DFT results

## TiSe2, point defect Hf_Ti in a sheet, doped with 8.33% hafnium
PBE results
geometric thickness (center to center of the outermost atoms): 3.157 Å
mean dopant–neighbour distance over the 6 closest atoms: 2.655 Å
relative change in area per atom: 1.320 %

## Ga6Se5S, free-standing 2D crystal
PBEsol results
geometric thickness (center to center of the outermost atoms): 4.846 Å
unit-cell parameter a: 6.450 Å
mean nearest-neighbour (NN) distance of gallium for a coordination number of 4: 2.447 Å

## Ga6Te3SeS2, neutral point defect Te_S in a sheet, 36 atoms per supercell
PBEsol results
geometric thickness (center to center of the outermost atoms): 5.201 Å
average displacement of first-nearest-neighbor atoms away from the defect site: 0.102 Å
largest atomic shift in the host crystal: 0.126 Å

## BiSbSe2Te, neutral point defect V_Te (next to 4 Bi and 2 Sb) in a sheet, 20 atoms per supercell
PBEsol results
geometric thickness (center to center of the outermost atoms): 7.219 Å
average displacement of first-nearest-neighbor atoms away from the defect site: -0.144 Å
largest atomic shift in the host crystal: 0.283 Å

## BiSbTe3, neutral Sb-on-Te antisite (next to 4 Bi and 2 Sb) in a sheet, 20-atom cell
PBEsol results
geometric thickness (center to center of the outermost atoms): 7.428 Å
average displacement of first-nearest-neighbor atoms away from the defect site: -0.059 Å
largest atomic shift in the host crystal: 0.067 Å

## MoWTe4, point defect As_Te (site 4 of 4) in a sheet, doped with 6.25% arsenic
PBEsol results
geometric thickness (center to center of the outermost atoms): 4.223 Å
mean dopant–neighbour distance over the 3 closest atoms: 2.547 Å
relative change in area per atom: 0.513 %

## Sb2Te3, Si substituting for Sb in a sheet, 12.5% Si
PBE results
geometric thickness (center to center of the outermost atoms): 7.465 Å
mean dopant–neighbour distance over the 6 closest atoms: 2.914 Å
relative change in area per atom: -2.452 %

## WTe2, point defect In_W in a sheet, doped with 14.3% indium
PBE results
geometric thickness (center to center of the outermost atoms): 3.929 Å
mean dopant–neighbour distance over the 6 closest atoms: 2.938 Å
relative change in area per atom: 4.770 %

## MoSSe, Bi substituting for Mo (next to 4 S and 2 Se) in a sheet, 12.5% Bi
r2SCAN results
geometric thickness (center to center of the outermost atoms): 3.370 Å
mean dopant–neighbour distance over the 6 closest atoms: 2.753 Å
relative change in area per atom: 7.329 %

## TaZrHfS6, neutral point defect V_S (next to 1 Hf and 2 Zr) in a sheet, 27 atoms per supercell
PBE results
geometric thickness (center to center of the outermost atoms): 3.241 Å
average displacement of first-nearest-neighbor atoms away from the defect site: 0.370 Å
largest atomic shift in the host crystal: 0.432 Å

## TiH2, (111) film, about 8 Å thick, with I for the outermost H
PBE results
geometric thickness (center to center of the outermost atoms): 9.339 Å
shortest interatomic distance between a substituted site and the remainder of the film: 2.715 Å

## H2Al2SO3, neutral point defect V_Al (4-fold site) in a sheet, 32 atoms per supercell
PBEsol results
geometric thickness (center to center of the outermost atoms): 5.990 Å
average displacement of first-nearest-neighbor atoms away from the defect site: 0.134 Å
largest atomic shift in the host crystal: 0.522 Å

## PtZrSe2Te2, point defect Bi_Te (next to 2 Pt and 1 Zr) in a sheet, doped with 25% bismuth
PBE results
geometric thickness (center to center of the outermost atoms): 3.618 Å
mean dopant–neighbour distance over the 3 closest atoms: 2.890 Å
relative change in area per atom: 2.332 %

## GeSe, neutral Se vacancy in a sheet, 36-atom cell
PBE results
geometric thickness (center to center of the outermost atoms): 2.716 Å
average displacement of first-nearest-neighbor atoms away from the defect site: -0.445 Å
largest atomic shift in the host crystal: 0.749 Å

## ScSnSbTe4, neutral point defect Sn_Sb in a sheet, 28 atoms per supercell
LDA results
geometric thickness (center to center of the outermost atoms): 10.66 Å
average displacement of first-nearest-neighbor atoms away from the defect site: 0.027 Å
largest atomic shift in the host crystal: 0.038 Å

## GeAsSe, neutral point defect V_As in a sheet, 24 atoms per supercell
r2SCAN results
geometric thickness (center to center of the outermost atoms): 3.659 Å
average displacement of first-nearest-neighbor atoms away from the defect site: -0.011 Å
largest atomic shift in the host crystal: 0.855 Å

## Sb2STe2, neutral point defect V_S in a sheet, 35 atoms per supercell
PBEsol results
geometric thickness (center to center of the outermost atoms): 7.078 Å
average displacement of first-nearest-neighbor atoms away from the defect site: -0.006 Å
largest atomic shift in the host crystal: 0.090 Å

## W4SeS7, neutral S vacancy (site 3 of 3) in a sheet, 36-atom cell
PBEsol results
geometric thickness (center to center of the outermost atoms): 3.403 Å
average displacement of first-nearest-neighbor atoms away from the defect site: -0.027 Å
largest atomic shift in the host crystal: 0.097 Å

## PbO, Al substituting for Pb in a sheet, 6.25% Al
r2SCAN results
geometric thickness (center to center of the outermost atoms): 3.264 Å
mean dopant–neighbour distance over the 4 closest atoms: 1.775 Å
relative change in area per atom: -0.963 %

## GaSe, neutral Se vacancy in a sheet, under -0.8% of biaxial strain in its plane, 36-atom cell
PBEsol results
geometric thickness (center to center of the outermost atoms): 5.126 Å
average displacement of first-nearest-neighbor atoms away from the defect site: -0.299 Å
largest atomic shift in the host crystal: 0.361 Å

## Sn2GeS2Se4, neutral point defect Sn_Se (site 3 of 4) in a sheet, 27 atoms per supercell
PBEsol results
geometric thickness (center to center of the outermost atoms): 3.794 Å
average displacement of first-nearest-neighbor atoms away from the defect site: 0.245 Å
largest atomic shift in the host crystal: 0.601 Å

## PtS2, point defect Al_Pt in a sheet, doped with 14.3% aluminum
PBEsol results
geometric thickness (center to center of the outermost atoms): 2.522 Å
mean dopant–neighbour distance over the 6 closest atoms: 2.411 Å
relative change in area per atom: -0.996 %

## InLuAsCl, neutral point defect In_Lu in a sheet, 36 atoms per supercell
PBEsol results
geometric thickness (center to center of the outermost atoms): 5.067 Å
average displacement of first-nearest-neighbor atoms away from the defect site: 0.220 Å
largest atomic shift in the host crystal: 0.268 Å

## WS2, neutral point defect V_S in a sheet, 36 atoms per supercell
PBEsol results
geometric thickness (center to center of the outermost atoms): 3.254 Å
average displacement of first-nearest-neighbor atoms away from the defect site: -0.022 Å
largest atomic shift in the host crystal: 0.092 Å

## AlSb, neutral point defect V_Sb in a sheet, 36 atoms per supercell
PBEsol results
geometric thickness (center to center of the outermost atoms): 6.282 Å
average displacement of first-nearest-neighbor atoms away from the defect site: -0.208 Å
largest atomic shift in the host crystal: 0.331 Å

## MoSe2, point defect P_Se in a sheet, doped with 12.5% phosphorus
PBEsol results
geometric thickness (center to center of the outermost atoms): 3.377 Å
mean dopant–neighbour distance over the 3 closest atoms: 2.383 Å
relative change in area per atom: 0.053 %

## InS, point defect P_S in a sheet, doped with 5.56% phosphorus
PBEsol results
geometric thickness (center to center of the outermost atoms): 5.167 Å
mean dopant–neighbour distance over the 3 closest atoms: 2.488 Å
relative change in area per atom: 1.222 %

## ZrS2, neutral point defect V_Zr in a sheet, 36 atoms per supercell
PBEsol results
geometric thickness (center to center of the outermost atoms): 3.096 Å
average displacement of first-nearest-neighbor atoms away from the defect site: -0.327 Å
largest atomic shift in the host crystal: 1.960 Å

## Si3H, neutral point defect V_Si (site 2 of 3) in a sheet, 32 atoms per supercell
LDA results
geometric thickness (center to center of the outermost atoms): 9.993 Å
average displacement of first-nearest-neighbor atoms away from the defect site: -0.528 Å
largest atomic shift in the host crystal: 1.111 Å

## SnO, point defect F_O in a sheet, doped with 12.5% fluorine
PBE results
geometric thickness (center to center of the outermost atoms): 2.450 Å
mean dopant–neighbour distance over the 4 closest atoms: 2.413 Å
relative change in area per atom: -0.005 %

## Tl4HF3, free-standing 2D crystal
PBE results
geometric thickness (center to center of the outermost atoms): 3.143 Å
unit-cell parameter a: 5.402 Å
mean nearest-neighbour (NN) distance of fluorine for a coordination number of 5: 2.708 Å
mean nearest-neighbour (NN) distance of hydrogen for a coordination number of 5: 2.675 Å

## Sb2Se3, neutral point defect V_Sb (3-fold site) in a sheet, 30 atoms per supercell
PBE results
geometric thickness (center to center of the outermost atoms): 5.927 Å
average displacement of first-nearest-neighbor atoms away from the defect site: 0.188 Å
largest atomic shift in the host crystal: 0.298 Å